Computed values

Q: What does optB88-vdW//rev-vdW-DF2 give for the SiHCH3/HfSi(210) adsorption system (Si-terminated surface, crystal axes chosen so that b < c < a) (remark: the same calculation in rev-vdW-DF2 missed its lab check)?
A: The E_form (ref. CH4(g), SiH4(g), H2(g)) is -0.46 eV.

Q: What does r2SCAN give for an O vacancy near the interface of orthorhombic Hf0.5Zr0.5O2(100) on amorphous Al2O3 (0.1 Å into the orthorhombic Hf0.5Zr0.5O2 from interface 2, at a site bonded to 1 Al + 1 Hf + 1 Zr, Fermi level at the VBM of orthorhombic Hf0.5Zr0.5O2, against O2 molecules) (remark: one site in one model; not checked against measurements)?
A: The E^f (q = +2) is -0.36 eV, the E^f (q = +1) is 3.42 eV and the E^f (q = 0) is 6.64 eV.